Compound & Case & Theory & Remark & Result \\
\hline
methylated amorphous SiO2 (a model of SiOCH), with 2.8 Si-CH3 and 1.4 OH per nm² & reaction [C4H10O3Si]H* + Ru(EtCp)2 → [C4H10O3Si]Ru(EtCp)* + EtCpH (Ru(EtCp)2 = bis(ethylcyclopentadienyl)ruthenium) at a full inhibitor layer of butyltrihydroxysilane (bound by Si(nBu)(OH)3 → SiC4H11O3* + H*; 2.8 per nm²), 1.45 nm² cell, gas at 10 Pa & transition-state theory on optB88-vdW//r2SCAN+rVV10 & not checked against measurements; one patch of a glass that a learned potential made; the slab may have a lower form; with estimated vibrations & Arrhenius activation energy of the reaction from the adsorbed state at 250 °C 2.22 eV; base-10 logarithm of the unimolecular rate constant from the adsorbed state in s⁻¹ at 250 °C -8.2; log10 of the back-reaction rate constant in s⁻¹ at 250 °C 5.0; Arrhenius-form activation energy for release of the gaseous product from the surface at 250 °C 1.53 eV; log10 k in s⁻¹ for the product desorption step at 250 °C 4.5; log10 γ (γ = reaction probability per collision) at 250 °C -17.7 \\
NH$_2$/NH-terminated amorphous Si$_3$N$_4$ (4.3 NH$_2$/nm², 4.3 NH/nm²) & reaction NH2* + pyrrole → NC4H4* + NH3, surface cell area 1.16 nm², p = 10 Pa & transition-state theory on ωB97M-V//r2SCAN+rVV10 & r2SCAN+rVV10 missed its lab check on sticking probabilities; its edge-sharing tetrahedra may be unusually reactive; one patch of a glass that a learned potential made; the slab has a lower form; with estimated vibrations & Arrhenius activation energy of the reaction from the adsorbed state at 250 °C 1.62 eV; base-10 logarithm of the unimolecular rate constant from the adsorbed state in s⁻¹ at 250 °C -4.1; log10 of the back-reaction rate constant in s⁻¹ at 250 °C -0.8; log10 γ (γ = reaction probability per collision) at 250 °C -13.6 \\
bare Ru(0001) & reaction Ru(EtCp)2 → C14H17Ru* + H* (by C-H scission; Ru(EtCp)2 = bis(ethylcyclopentadienyl)ruthenium) at a full inhibitor layer of methanethiol (bound by MeSH → CH3S* + ½ H2; 6.3 per nm²), 1.57 nm² cell, gas at 10 Pa & transition-state theory on rev-vdW-DF2//r2SCAN+rVV10 & not checked against measurements; a spectator ligand has slipped on or left its metal; the inhibitors move aside, over an unknown barrier; with estimated vibrations & Arrhenius activation energy of the reaction from the adsorbed state at 250 °C 3.23 eV; base-10 logarithm of the unimolecular rate constant from the adsorbed state in s⁻¹ at 250 °C -18.3; log10 of the back-reaction rate constant in s⁻¹ at 250 °C 11.4; log10 γ (γ = reaction probability per collision) at 250 °C -33.1 \\